r2SCAN+rVV10 gives an AlCo2Ir(110) slab (P4/mmm) (5.5 Å film) a surface energy γ of 2.26 J m-2.
HISS gives Va_Pd⁰ (next to 8 Pd and 4 Te) in Pd6TaTe (P4/mmm) (32-atom cell) a near-Fermi-level density of states (DOS, window half-width ≈ 0.4 eV) of 0.315 states/eV per atom.
HSE12s predicts that In substituting for Mg (13-fold site) in Mg6YAg4 (P-6m2) (1 in 18) has a near-Fermi-level density of states (DOS, window half-width ≈ 0.4 eV) of 0.384 states/eV per atom.
r²SCAN gives a CoSiZr2(010) slab (Pmc21) (15.9 Å film) a mean nearest-neighbour distance of 2.517 Å, a slab thickness between the outermost nuclei of 14.55 Å and a minimum nearest-neighbour distance of 2.249 Å.
LDA gives GeInLa3 (Fmmm) a formation enthalpy of -0.58 eV/atom.
r²SCAN gives AsBa2O6Sc (Fm-3m) a cell parameter a of 8.005 Å.
HSE06 predicts that a neutral Sc interstitial in Sc3Pd2NiSn3 (P-62m) (27-atom cell, from the pure elements) (remark: doubtful: it includes the strain energy of another functional's geometry) has an energy of formation of 3.83 eV.
r2SCAN+D3(BJ)-ATM+SOC predicts that a neutral Zn interstitial in YRu2Zn2C (P4/mmm) (24-atom cell, from the pure elements) has an energy of formation of 2.53 eV.
r²SCAN predicts that Te_Sb in BaSb2Zn2 (I4/mmm) (1 in 10) has a cell parameter a of 4.404 Å, a c of 14.41 Å, an average distance from the dopant site to its 4 nearest neighbors of 2.862 Å and a per-atom volume change ΔV/V0 of 0.889 %.
EAM (force field) gives Ag5Pt2 (C2/m) a volume per atom of 15.9 Å³ per atom.
PBEsol predicts that a Ni3Rh(111) slab (Pm-3m) (8.2 Å film) has a degree of spin polarisation around EF of -50.52 %, a largest on-site spin moment of 0.725 μB, a magnetocrystalline anisotropy energy (positive for an easy axis) of -0.048 meV per atom, a magnetocrystalline anisotropy energy per unit film area (positive for an easy axis) of -0.560 mJ/m² and a μ_orb of the most magnetic element of 0.052 μB.
TASK gives a BeCa2N2(100) slab (I4/mmm) (3.5 Å film) an E_vac − E_VBM of 0.89 eV.